Compound, Space group, Case, Functional, Remark, Result
CaNi4Si6, I-42m, "(001) surface, 12.6 Å film", LDA, -, density of states within about 0.2 eV of the Fermi level 0.352 states/eV per atom
Ra2CaSeO6, Fm-3m, -, HSE06, doubtful, hole mass (harmonic mean over directions) 2.301 m_e
HfNb2P (hafnium niobium phosphide), Cmcm, "(010) slab, d_slab = 14.7 Å", r²SCAN, -, density of states within about 0.2 eV of the Fermi level 0.621 states/eV per atom
Ag2H2OFI, P2_1, "Br_F defect, 1 out of 4", r²SCAN, -, calculated widest gap near the Fermi level 1.854 eV; calculated gap between filled and empty levels 1.854 eV